Calculated properties

CaBi (P4/mmm) / r²SCAN+rVV10 / real dielectric function ε<sub>1</sub>(633 nm): -0.85 / absorptive part ε<sub>2</sub> of the complex permittivity for 633 nm light: 5.0
CuAu<sub>2</sub>Zn<sub>6</sub> (C2/m) / DFT (r2SCAN) / real dielectric function ε<sub>1</sub>(633 nm): -23 / absorptive part ε<sub>2</sub> of the complex permittivity for 633 nm light: 21
Sr<sub>2</sub>RhZn<sub>2</sub> (C2/m) / DFT (r2SCAN) / real dielectric function ε<sub>1</sub>(633 nm): -4.2 / absorptive part ε<sub>2</sub> of the complex permittivity for 633 nm light: 16
HfTa2B4 (Immm) / DFT (r2SCAN) / real dielectric function ε<sub>1</sub>(633 nm): 2.6 / absorptive part ε<sub>2</sub> of the complex permittivity for 633 nm light: 21
Ni3CuAl4 (P4/mmm) / DFT (r2SCAN) / real dielectric function ε<sub>1</sub>(633 nm): 6.6 / absorptive part ε<sub>2</sub> of the complex permittivity for 633 nm light: 13
LaNi4In (Cmmm) / DFT (r2SCAN) / real dielectric function ε<sub>1</sub>(633 nm): -9.0 / absorptive part ε<sub>2</sub> of the complex permittivity for 633 nm light: 21
SrNi<sub>2</sub>Ge (P6<sub>3</sub>/mmc) / DFT (r2SCAN) / real dielectric function ε<sub>1</sub>(633 nm): -1.1 / absorptive part ε<sub>2</sub> of the complex permittivity for 633 nm light: 9.6
Sr<sub>2</sub>Sc<sub>2</sub>Bi<sub>2</sub>S (I4/mmm) / r²SCAN+rVV10 / real dielectric function ε<sub>1</sub>(633 nm): 9.5 / absorptive part ε<sub>2</sub> of the complex permittivity for 633 nm light: 9.1